monoclinic Na₂Mg₃F₈ [C2/m, #12], (311̄) slab by r2SCAN meta-GGA => surface energy 0.5 J/m2
ErMo3 [P4/n] by r2SCAN meta-GGA (remark: 4f moments left out) => net magnetic moment 0.0 μB/atom
W7Al [P4/mmm] by r2SCAN meta-GGA => formation energy 0.1 eV/atom
cubic MgTi₃O₄ [Pm3̄m, #221] by r²SCAN+U => shear modulus 95 GPa, Young's modulus 239 GPa